Calculated properties

Nb2AsP (space group Cc) / PET-MAD-S 1.6 (machine-learned potential) / formation energy: -0.9 eV/atom
HfNbVSi6 (space group P2) / LDA (remark: doubtful: it includes the strain energy of another functional's geometry) / formation energy: -0.6 eV/atom
SrPbHf2O6 (space group Pmm2) / GGA-PBEsol / formation energy: -3.1 eV/atom
Pb3BrI5 (space group P3m1) / optB88-vdW / formation energy: -1.1 eV/atom
SnGe4Te5 (space group Cm) / TPSS (remark: doubtful: it includes the strain energy of another functional's geometry) / formation energy: -0.1 eV/atom
Ba$_2$ScNbO$_6$ (space group Pmm2, #25) / rSCAN / formation energy: -3.4 eV/atom
GeBiSb3Te7 (space group P3m1) / TPSS (remark: doubtful: it includes the strain energy of another functional's geometry) / formation energy: -0.1 eV/atom
Al$_3$B$_3$N$_5$As (space group Amm2, #38) / rev-vdW-DF2 / formation energy: -0.6 eV/atom
TaOTe (space group Pmn2$_1$, #31) / GGA-PBE (remark: doubtful: it includes the strain energy of another functional's geometry) / formation energy: -1.1 eV/atom
CrFeCo$_3$Cu$_3$ (space group P$\bar{4}$m2, #115) / LDA (remark: doubtful: it includes the strain energy of another functional's geometry) / formation energy: 0.2 eV/atom
ReMoSe4 (space group P-6m2) / LDA (remark: doubtful: it includes the strain energy of another functional's geometry) / formation energy: -0.4 eV/atom
CsTlCrO$_3$ (space group Cmcm, #63) / PBE+U / formation energy: -1.7 eV/atom
KAg$_3$Mn$_4$F$_{12}$ (space group Amm2, #38) / PBE+U / formation energy: -2.5 eV/atom
ScBN2 (space group P-62m) / PET-MAD-S 1.6 (machine-learned potential) (remark: doubtful: it includes the strain energy of another functional's geometry) / formation energy: -1.0 eV/atom
NbSiC2 (space group P3m1), P3m1 order with 38% unlike pairs / optB88-vdW (remark: doubtful: it includes the strain energy of another functional's geometry) / formation energy: 0.0 eV/atom
BiFe$_2$SbO$_6$ (space group Cm, #8) / vdW-DF / formation energy: -1.4 eV/atom
TaW$_2$Nb$_2$ (space group I4/mmm, #139) / LDA / formation energy: -0.1 eV/atom
BiPd (space group P6$_3$/mmc, #194) / r²SCAN / formation energy: -0.3 eV/atom
InAl3N3As (space group P3m1) / GGA-PBEsol / formation energy: -0.6 eV/atom
MnPtNi$_2$ (space group Pmm2, #25) / GGA-PBE / formation energy: -0.1 eV/atom
Ag2HgSiTe4 (space group I-42m) / MACE-MPA-0+D3(BJ) (machine-learned potential) / formation energy: 0.0 eV/atom
Pt$_4$BC (space group I4/mmm, #139) / GGA-PBEsol / formation energy: 0.5 eV/atom
MgSnO$_2$ (space group P4mm, #99) / PBE+D3(BJ) / formation energy: -1.8 eV/atom
L12 NiAu$_3$ (space group Pm$\bar{3}$m, #221) / SevenNet-l3i5 (machine-learned potential) / formation energy: 0.1 eV/atom
ordered RuSn$_{0.25}$Si$_{0.75}$ (space group R3, #146) / RPBE / formation energy: -0.4 eV/atom
hexagonal Mn5Si3 (space group P63/mcm) / GGA-PBE / formation energy: -0.4 eV/atom; vs expt.: formation enthalpy -200.9 kJ/mol (298 K)
Ca$_4$CI$_4$ (space group I4/mmm, #139) / PET-MAD-S 1.6+D3(BJ) (machine-learned potential) / formation energy: -1.3 eV/atom
FeNiB (space group Ima2, #46) / MACE-MPA-0 (machine-learned potential) / formation energy: -0.2 eV/atom
InCl$_3$ (indium trichloride), 2D form / GGA-PBEsol / formation energy: -1.2 eV/atom
AuCu$_4$ (space group R$\bar{3}$m, #166) / GGA-PBE / formation energy: 0.1 eV/atom
FeRh2Pd (space group P4mm) / PET-OMat-S (machine-learned potential) / formation energy: 0.0 eV/atom
LaBiAl$_2$O$_6$ (space group P4/nbm, #125) / GGA-PBEsol / formation energy: -2.7 eV/atom